| formula | symmetry | system | method | remark | smallest iridium–oxygen separation at maximum stress between atoms that were neighbours at zero strain [Å] | longest Ir-O distance at maximum stress among pairs that are neighbours in the undeformed lattice [Å] |
|---|---|---|---|---|---|---|
| IrO2 | P42/mnm | rutile-type structure, in tension along [001], other stresses relaxed | DFT-r2SCAN | run without spin, though a magnetic state lies lower at the highest stress; past the first instability in r2SCAN | 1.93 | 2.18 |